First-principles data

DFT-PBEsol gives the Ce2ZrO6 (10-10) surface in P-3m1 (6.5 Å thick) a mean distance to the nearest neighbour of 2.107 Å, a distance between the film's outermost nuclei of 5.447 Å and a shortest distance between two atoms of 2.013 Å. DFT-PBE predicts that the TaSTe (001) surface in F-43m (10.6 Å thick) has a mean distance to the nearest neighbour of 2.549 Å, a distance between the film's outermost nuclei of 9.332 Å and a shortest distance between two atoms of 2.359 Å. DFT-PBE predicts that the SrIn2As2 (11-20) surface in P63/mmc (6.5 Å thick) has a mean distance to the nearest neighbour of 2.734 Å, a distance between the film's outermost nuclei of 4.509 Å and a shortest distance between two atoms of 2.583 Å. PBE+D3(BJ) gives a 2D form of MoReS2Se2 in P21/m (2-layer slab) a mean distance to the nearest neighbour of 2.429 Å, a height between the outermost atoms of 9.870 Å and a mean spacing of the layers of 6.229 Å. DFT-r2SCAN gives the cubic tin monotelluride (110) surface (4.5 Å thick) a mean distance to the nearest neighbour of 2.956 Å, a distance between the film's outermost nuclei of 2.024 Å and a shortest distance between two atoms of 2.956 Å. DFT-PBEsol gives the bismuth oxyselenide (100) surface in I4/mmm (3.9 Å thick) a mean distance to the nearest neighbour of 2.270 Å, a distance between the film's outermost nuclei of 1.977 Å and a shortest distance between two atoms of 2.101 Å. DFT-PBEsol gives a (010) thin film of CoFe (around 12 Å thick, {110} surface in the parent cubic setting, substitutional Mo on the outermost Fe sites) a mean distance to the nearest neighbour of 2.405 Å, a height between the outermost atoms of 10.29 Å and a distance from a replaced site to the nearest atom of the rest of the film of 2.422 Å. rVV10 predicts that a 2D form of 2H-tungsten(IV) telluride (2-layer slab) has a mean distance to the nearest neighbour of 2.767 Å, a height between the outermost atoms of 10.80 Å and a mean spacing of the layers of 7.136 Å. DFT-PBE predicts that the (010) surface of PtNiGe2 in Pmc21 (6.1 Å film) has a mean distance to the nearest neighbour of 2.420 Å, a distance between the film's outermost nuclei of 4.622 Å and a shortest distance between two atoms of 2.404 Å. DFT-r2SCAN gives the (001) surface of pyrite-type RuS2 in Pa-3 (11.2 Å film) a mean distance to the nearest neighbour of 2.224 Å, a distance between the film's outermost nuclei of 9.628 Å and a shortest distance between two atoms of 2.173 Å. DFT-PBE predicts that the (110) surface of chalcopyrite AgGaS2 in I-42d (6.1 Å film) has a mean distance to the nearest neighbour of 2.306 Å, a distance between the film's outermost nuclei of 4.856 Å and a shortest distance between two atoms of 2.188 Å. DFT-PBE gives the W2Mo5 (110) surface in C2/m (13.0 Å thick) a mean distance to the nearest neighbour of 2.651 Å, a distance between the film's outermost nuclei of 12.05 Å and a shortest distance between two atoms of 2.548 Å.